{"formula": "Y₂Si₂O₇ (amorphous)", "case": "reaction Y-O + NH3 → Y-NH2 + H-O of one molecule with one Y-O bond, for one 2.37 Å bond chosen as representative, with 7 O around the Y under attack and 1 Si plus 2 Y around the leaving O, at 87° and 129° to the bond", "xc": "transition-state theory on r2SCAN+rVV10", "remark": "not checked against measurements; a learned potential made the glass; other bonds change too; rough, as the saddle's unstable mode wasn't resolved; the attacked bond doesn't fully break; no tunnelling or back reaction", "common logarithm of the preexponential factor A in s⁻¹ (T = 25 °C, zero-point contribution included)": 13.5, "common logarithm of the preexponential factor A in s⁻¹ (T = 400 °C, zero-point contribution included)": 13.3, "common logarithm of the preexponential factor A in s⁻¹ (T = 900 °C, zero-point contribution included)": 13.3}
{"formula": "GeO₂ (amorphous)", "case": "reaction Ge-O + NH3 → Ge-NH2 + H-O of one molecule with one Ge-O bond, single reaction site picked for a low TS: breaking bond 1.75 Å, first shell of attacked Ge 4 O, first shell of leaving O 2 Ge, angle at leaving atom 160°", "xc": "transition-state theory on r2SCAN+rVV10", "remark": "not checked against measurements; a learned potential made the glass; rough, as the saddle's unstable mode wasn't resolved; the product is barely a minimum; no tunnelling or back reaction", "common logarithm of the preexponential factor A in s⁻¹ (T = 900 °C, zero-point contribution included)": 12.8}
{"formula": "porous OSG (SiCOH) with CH3/Si = 2/3 (Si₂₇C₁₈O₄₅H₅₄ cell)", "case": "reaction Si-CH3 + CH3OH → Si-OCH3 + CH4 of one molecule with one Si-CH3 bond, a single 1.85 Å bond, picked for its low product energy, between the attacked Si (bound to 3 O, 1 C) and the leaving C (bound to 3 H, 1 Si, angles to the bond 111°, 111°, 112°)", "xc": "transition-state theory on r2SCAN+rVV10", "remark": "not checked against measurements; the glass is a bond-switching model; no tunnelling or back reaction", "common logarithm of the preexponential factor A in s⁻¹ (T = 900 °C, zero-point contribution included)": 11.5}